Computed values

Within r²SCAN, trigonal Si<sub>2</sub>Se<sub>3</sub> (P-31m, #162) is found to have a net magnetic moment of 0.00 μB/atom. orthorhombic Yb<sub>2</sub>Al<sub>2</sub>O<sub>5</sub> (Pnma, #62) was studied in r²SCAN, where its formation energy equals -3.22 eV/atom. La4Si2O7S3 (I41/amd) was studied in r²SCAN, where its shear modulus equals 49 GPa and its Young's modulus equals 129 GPa. Within r²SCAN, BaS8 (C2/c) is found to have a bulk modulus of 13 GPa. orthorhombic Cs<sub>3</sub>VTe<sub>3</sub>Se (Pnma, #62) was studied in HSE, where its calculated least direct gap equals 1.75 eV. Within r²SCAN, orthorhombic LaSeS (1 1 1) (Pnma, #62) is found to have a surface energy of 0.55 J/m2. Within r2SCAN+U, orthorhombic CuMnPt<sub>2</sub>O<sub>6</sub> (Cmmm, #65) is found to have a net magnetic moment of 0.00 μB/atom. In the lab, Sc2O2S (hexagonal, P63/mmc) shows a formation enthalpy of -1828 kJ/mol (298 K). Within r²SCAN, trigonal Sc<sub>2</sub>O<sub>2</sub>S (P-3m1, #164) is found to have a formation energy of -3.33 eV/atom. Within HSE, KGa5SnP6 (P3m1) is found to have a volume of 22.3 Å³/atom. NaSc2AsS2 (R-3m) (start: r²SCAN, carriers: electrons) was studied in G₀W₀@r2SCAN, with spin-orbit coupling where it matters, at 300 K, where its density-of-states mass of the electrons by G0W0 equals 1.86 mₑ. rhombohedral TlNbI<sub>3</sub>Br<sub>3</sub> (01-15) (R3, #146) was studied in r2SCAN+rVV10, where its surface energy equals 0.15 J/m2. trigonal Hf<sub>3</sub>O (0001) (P-31m, #162) was studied in GGA-PBEsol, where its work function equals 3.89 eV.